Compound; Space group; Theory; Remark; Result
Ga3CuP2Se2; No. 115; r2SCAN; without LO-TO splitting; top zone-centre optical mode 373 1/cm
NiPt3; P4/mmm; r2SCAN; -; "largest phonon frequency in the Brillouin zone 247 1/cm; DOS-weighted average phonon frequency ω_av 139 1/cm; Debye temperature from the mean lattice vibrational frequency 268 K; largest phonon DOS gap 0 1/cm; zero-point energy 25.9 meV atom⁻¹; specific heat at constant volume at 298 K 0.148 J g⁻¹ K⁻¹"